Calculated properties

triclinic LiHf6Zr10O29N in No. 1
functional: DFT (r2SCAN)
formation enthalpy: -3.50 eV per atom

monoclinic V2Sb2O7 in No. 14
functional: r2SCAN+U
formation enthalpy: -1.87 eV per atom

orthorhombic Lu2S3 in No. 60
functional: r2SCAN+rVV10
formation enthalpy: -2.30 eV per atom

trigonal Ba2S in No. 164
functional: DFT (r2SCAN)
formation enthalpy: -1.53 eV per atom

tetragonal FeTa2O6 in No. 136
functional: r2SCAN+U
formation enthalpy: -2.87 eV per atom

trigonal Cu3Sc2AlO6 in No. 164
functional: DFT (r2SCAN)
formation enthalpy: -2.42 eV per atom

Ga4Ir5SiO20 in Cmmm
functional: DFT (r2SCAN)
formation enthalpy: -1.41 eV per atom

Rb2Si4O9 in P-62m
functional: r2SCAN+rVV10
formation enthalpy: -2.78 eV per atom
observed: Rb2Si4O9 (phase not stated): formation enthalpy -1030 kcal/mol (298 K)

Ba2LaO3 in Immm
functional: r2SCAN+rVV10
formation enthalpy: -2.94 eV per atom

orthorhombic ZnGeMoO6 in No. 60
functional: hybrid DFT (HSE06)
formation enthalpy: -1.67 eV per atom

monoclinic SrYGaGeO6 in No. 7
functional: r2SCAN+rVV10
formation enthalpy: -2.79 eV per atom

cubic BaTiO3 in No. 221
functional: hybrid DFT (HSE06)
formation enthalpy: -3.22 eV per atom
observed: BaTiO3 (P4mm): formation enthalpy -1659.8 kJ/mol (298 K)

trigonal PtTh2N2 in No. 164
functional: r2SCAN+D4
formation enthalpy: -1.68 eV per atom

Zr5Cd2PbB8 in P3m1
functional: DFT (r2SCAN)
formation enthalpy: -0.76 eV per atom

triclinic Li11Ti5O16 in No. 2
functional: DFT (r2SCAN)
formation enthalpy: -2.77 eV per atom

trigonal LiCu2NbS4 in No. 144
functional: DFT (r2SCAN)
formation enthalpy: -0.91 eV per atom